We ran PET-OMat-S (machine-learned potential) on a neutral tungsten antisite on the iridium site (site 1 of 3) in W2Ru3Ir3 (Pm, monoclinic) (32-atom supercell, elemental reference states) and found that its formation enthalpy is 1.22 eV.

We ran rVV10 on a sheet of BiSb2GaTe6 (P1, triclinic) (1L nanosheet) and found that its cleaving energy is 0.43 J/m2.

When UCu2P2 (P-3m1, trigonal) is calculated with DFT-PBEsol (remark: doubtful), the DOS within ~0.2 eV of EF is 0.861 states/eV per atom.

When a neutral missing germanium atom (10-fold site) in Ti2SiGe3 (C222, orthorhombic) (cell size N_atoms = 36) is calculated with DFT-HSE06, the DOS within ~0.4 eV of EF is 0.355 states/eV per atom.